DFT results

We ran MS-PBEl on rock-salt niobium carbide and found that its electronic density of states near the Fermi level (within about 0.2 eV) is 0.351 states/eV per atom and its mean Fermi speed is 8.423 10⁵ m/s.
When Mg6Rh2Pt [P-3m1, no. 164] (+1% biaxial strain parallel to (0001)) is calculated with r2SCAN, the electronic density of states near the Fermi level (within about 0.2 eV) is 0.267 states/eV per atom, the strain energy is 1.991 meV per atom and the mean in-plane normal stress in the tension-positive convention is 1.963 GPa.
When AuNiS2 [P2/c, no. 13] is calculated with LDA, the electronic density of states near the Fermi level (within about 0.2 eV) is 0.546 states/eV per atom.
We ran r2SCAN on uranium nitride chloride [P4/nmm, no. 129] (+3% [001] uniaxial strain, lateral dimensions fixed) (remark: doubtful) and found that its electronic density of states near the Fermi level (within about 0.2 eV) is 0.510 states/eV per atom and its spin polarisation near the Fermi level is 100 %.